1. Rh2MnO4 [Fd-3m]: r²SCAN+U max. atomic moment 4.04 μ_B, magnetization 0.00 T, energy change from FM to the most stable non-FM ordering -10 meV per magnetic atom
2. VNiCl6 [R-3]: r²SCAN+rVV10 max. atomic moment 1.54 μ_B, magnetization 0.00 T
3. FeK2Cl6 [Fm-3m]: PBE max. atomic moment 1.82 μ_B, magnetization 0.10 T, magnitude of the spin polarization at the Fermi level 100 %, energy change from FM to the most stable non-FM ordering 4 meV per magnetic atom
4. CeCoIn5 [P4/mmm]: r²SCAN max. atomic moment 1.06 μ_B, magnetization 0.00 T, magnitude of the spin polarization at the Fermi level 0.0 %
5. Ni2Li13N4 [P3m1]: r²SCAN max. atomic moment 0.67 μ_B, magnetization 0.00 T, magnitude of the spin polarization at the Fermi level 0.0 %, energy change from FM to the most stable non-FM ordering -28 meV per magnetic atom
6. LiMgVF7 [C2]: PBE+U (remark: the magnetic order is undecided) max. atomic moment 0.77 μ_B, magnetization 0.10 T, energy change from FM to the most stable non-FM ordering 0.0 meV per magnetic atom
7. Mn3KO6 [P21/m]: r²SCAN max. atomic moment 3.18 μ_B, magnetization 0.00 T, energy change from FM to the most stable non-FM ordering -44 meV per magnetic atom
8. RuMg2Li3O6 [C2/m]: r²SCAN max. atomic moment 1.63 μ_B, magnetization 0.00 T, energy change from FM to the most stable non-FM ordering -19 meV per magnetic atom
9. VCrLiCl6 [R3]: r²SCAN+rVV10 max. atomic moment 2.84 μ_B, magnetization 0.37 T, energy change from FM to the most stable non-FM ordering 1 meV per magnetic atom
10. TiCrO3 [R3c]: r²SCAN+rVV10 max. atomic moment 2.19 μ_B, magnetization 0.47 T, magnitude of the spin polarization at the Fermi level 100 %
11. BeNiMn [I4mm]: r²SCAN max. atomic moment 3.52 μ_B, magnetization 0.00 T, magnitude of the spin polarization at the Fermi level 0.0 %, energy change from FM to the most stable non-FM ordering -28 meV per magnetic atom
12. gamma′-Co3Nb: r²SCAN max. atomic moment 0.85 μ_B, magnetization 0.44 T, magnitude of the spin polarization at the Fermi level 91 %, energy change from FM to the most stable non-FM ordering 24 meV per magnetic atom; vs experiment: Co3Nb (C15, Fd-3m): saturation moment per atom = 0.128 μB
13. Fe2MnAs3 [P63/mcm]: r²SCAN max. atomic moment 3.19 μ_B, magnetization 0.00 T, magnitude of the spin polarization at the Fermi level 0.0 %, energy change from FM to the most stable non-FM ordering -66 meV per magnetic atom
14. GaPtMn [F-43m]: r²SCAN max. atomic moment 3.99 μ_B, magnetization 0.00 T, magnitude of the spin polarization at the Fermi level 0.0 %, energy change from FM to the most stable non-FM ordering -134.4 meV per magnetic atom; vs experiment: saturation moment per atom = 1.06 μB (C1_b half-Heusler)
15. MnCa2SbO6 [P21/c]: r²SCAN+U+rVV10 max. atomic moment 3.34 μ_B, magnetization 0.00 T, energy change from FM to the most stable non-FM ordering -2 meV per magnetic atom
16. Na4CoO3 [Cc]: r²SCAN max. atomic moment 2.30 μ_B, magnetization 0.00 T, energy change from FM to the most stable non-FM ordering -6 meV per magnetic atom
17. MnCa3O4 [Cmc21]: r²SCAN+rVV10 max. atomic moment 3.85 μ_B, magnetization 0.00 T, energy change from FM to the most stable non-FM ordering -100.7 meV per magnetic atom
18. EuPSe3 [P21/c]: PBE max. atomic moment 6.83 μ_B, magnetization 0.61 T, energy change from FM to the most stable non-FM ordering 0.0 meV per magnetic atom
19. VCr2F6 [C2]: r²SCAN+U max. atomic moment 3.13 μ_B, magnetization 0.51 T, energy change from FM to the most stable non-FM ordering -19 meV per magnetic atom
20. AlFe4Sc3Ge [I212121]: r²SCAN max. atomic moment 2.53 μ_B, magnetization 0.59 T, magnitude of the spin polarization at the Fermi level 27 %, energy change from FM to the most stable non-FM ordering 17.4 meV per magnetic atom
21. RuNa2O4 [P-62m]: r²SCAN max. atomic moment 0.81 μ_B, magnetization 0.00 T, energy change from FM to the most stable non-FM ordering -105 meV per magnetic atom
22. Pd3MnO4 [Cmmm]: r²SCAN+U max. atomic moment 4.04 μ_B, magnetization 0.00 T, energy change from FM to the most stable non-FM ordering -14.2 meV per magnetic atom
23. Pd6MoV [P63/mmc]: r²SCAN max. atomic moment 1.88 μ_B, magnetization 0.01 T, magnitude of the spin polarization at the Fermi level 1 %, energy change from FM to the most stable non-FM ordering -29.7 meV per magnetic atom
24. ordered Rb0.5Na0.5FeO2 [C2]: PBE max. atomic moment 3.19 μ_B, magnetization 0.00 T, energy change from FM to the most stable non-FM ordering -626.5 meV per magnetic atom